First-principles data

compound, space group, method, energy of the self-trapped hole level above the valence band maximum [eV], stabilisation energy of the self-trapped hole relative to the delocalised hole [eV]
orthorhombic barium carbonate, "Pnma, #62", r2SCAN+rVV10, 1.89, 0.79
Na3InCl6, P-31c, r2SCAN+rVV10, 3.10, 1.168
scandium oxybromide, "Pmmn, #59", r2SCAN+rVV10, 1.64, 0.522
Nb4Sr5O15, "P-3c1, #165", r2SCAN, 2.10, 0.75